First-principles data

We ran r2SCAN, for the best-conducting or the mean polarisation on Sr2Ca3Si5 in Cmcm (remark: above a zero of ε1 at 0.77 eV that is too damped to count) and found that its energy of the lowest plasmon for the best-conducting or the mean polarisation is 12.55 eV.
When Mg₆Ti₃C₂O₇ in P3̄m1, No. 164 is calculated with r2SCAN, for the best-conducting or the mean polarisation (remark: above a zero of ε1 at 1.66 eV that is too damped to count), the energy of the lowest plasmon for the best-conducting or the mean polarisation is 18.51 eV.
When Mg4NbRh5 in P4/m is calculated with r2SCAN, for the best-conducting or the mean polarisation (remark: above a zero of ε1 at 1.65 eV that is too damped to count), the energy of the lowest plasmon for the best-conducting or the mean polarisation is 15.34 eV.
We ran r2SCAN, for the best-conducting or the mean polarisation on LiTiO2 in Fd-3m (remark: above a zero of ε1 at 0.39 eV that is too damped to count) and found that its energy of the lowest plasmon for the best-conducting or the mean polarisation is 2.13 eV.
When Y3N2F2 in R-3m is calculated with r2SCAN+D4, for the best-conducting or the mean polarisation, the energy of the lowest plasmon for the best-conducting or the mean polarisation is 2.09 eV.
We ran r2SCAN, for the best-conducting or the mean polarisation on ErCoGa in Pnma, No. 62 (remark: above a zero of ε1 at 1.54 eV that is too damped to count) and found that its energy of the lowest plasmon for the best-conducting or the mean polarisation is 14.46 eV.
We ran r2SCAN, for the best-conducting or the mean polarisation on Ta₃SiN₄ in Pm3̄m, No. 221 (remark: above a zero of ε1 at 5.00 eV that is too damped to count) and found that its energy of the lowest plasmon for the best-conducting or the mean polarisation is 21.76 eV.
We ran r2SCAN, for the best-conducting or the mean polarisation on K₆SrBi in P4/nmm, No. 129 (wavelength: 633, thickness: 10) and found that its energy of the lowest plasmon for the best-conducting or the mean polarisation is 1.89 eV.
We ran r2SCAN, for the best-conducting or the mean polarisation on Cd₃Ni₂InO₆ in C2/m, No. 12 and found that its energy of the lowest plasmon for the best-conducting or the mean polarisation is 1.69 eV.
When Sc₂Hf₅N₈ in I4/mmm, No. 139 (wavelength: 633, thickness: 10) is calculated with PBEsol, for the best-conducting or the mean polarisation, the energy of the lowest plasmon for the best-conducting or the mean polarisation is 1.65 eV.
We ran r2SCAN, for the best-conducting or the mean polarisation on Cu₉Al₃Ge in P4̄2m, No. 111 and found that its energy of the lowest plasmon for the best-conducting or the mean polarisation is 16.25 eV.
We ran r2SCAN, for the best-conducting or the mean polarisation on Sr₃La₂O₅ in I4/mmm, No. 139 (remark: above a zero of ε1 at 0.73 eV that is too damped to count) and found that its energy of the lowest plasmon for the best-conducting or the mean polarisation is 2.20 eV.
When Na3BaNiBi5 in P4/nmm is calculated with r2SCAN, for the best-conducting or the mean polarisation, the energy of the lowest plasmon for the best-conducting or the mean polarisation is 3.60 eV.
We ran r2SCAN, for the best-conducting or the mean polarisation on HfTa2Fe3Sb3 in Imm2 (wavelength: 827, thickness: 10) (remark: above a zero of ε1 at 0.59 eV that is too damped to count) and found that its energy of the lowest plasmon for the best-conducting or the mean polarisation is 19.00 eV.
We ran r2SCAN, for the best-conducting or the mean polarisation on MgTi₃N₄ in Pm3̄m, No. 221 and found that its energy of the lowest plasmon for the best-conducting or the mean polarisation is 1.85 eV.
We ran r2SCAN, for the best-conducting or the mean polarisation on Th₃O₂S₃ in I4/mmm, No. 139 (remark: above a zero of ε1 at 1.58 eV that is too damped to count) and found that its energy of the lowest plasmon for the best-conducting or the mean polarisation is 16.50 eV.